1. tetragonal BC4KN4 (I4_1/a, No. 88): r²SCAN+rVV10 heat of formation -0.03 eV per atom
2. rhombohedral CdZrO3 (cadmium zirconate) (R3c, No. 161): HSE06 hybrid DFT calculated lowest direct bandgap 4.22 eV
3. trigonal BeHSbSr (P3m1, No. 156): r²SCAN+rVV10 volume 18.9 Å3/atom
4. monoclinic AgIIn2Te3 (Cm, No. 8), element: In: PET-OMAD, harmonic (on a structure that the potential relaxed and DFT didn't) lowest zone-center optical phonon frequency (MLIP, imaginary shown as negative) 37 1/cm, ML-potential frequency of the top Gamma-point phonon excluding the LO shift 187 1/cm, lowest vibrational wavenumber among modes that double the unit cell (machine-learned force field, negative when imaginary) 19 1/cm, wavenumber of the largest imaginary mode from a machine-learned force field (written as negative, 0 if absent) 0 1/cm, MLIP maximum phonon frequency 194 1/cm, first moment of the normalised phonon DOS from a machine-learned potential 96 1/cm
5. trigonal Cl2NbS2Ta (P3m1, No. 156): perturbation theory for the Raman spectrum (r²SCAN, on vdW-DF-cx's modes) Raman efficiency of the most intense line above 50 cm⁻¹ 4581.7 10⁻⁹ per cm and steradian, combined scattering efficiency of all Raman peaks above 50 cm⁻¹ (longitudinal optical phonons omitted) 12924.3 10⁻⁹ per cm and steradian, area of the most intense Raman band as a percentage of the total spectral area 35 %
6. SbTeI (C2/m): r²SCAN+rVV10 electron effective mass for density of states calculations 0.53 m_0, smallest principal value of the conduction-band effective mass tensor 0.19 m_0, electron effective mass in the heaviest direction 1.25 m_0, splitting between the lowest and next conduction bands at the conduction band minimum 0.87 eV, DOS effective mass md* for holes 1.19 m_0, mh* along the lightest direction 0.66 m_0
7. tetragonal BiClSr (P4/nmm, No. 129): r²SCAN+rVV10 heat of formation -1.77 eV per atom
8. hexagonal Cd3Sc (P6_3/mmc, No. 194): r2SCAN meta-GGA heat of formation -0.24 eV per atom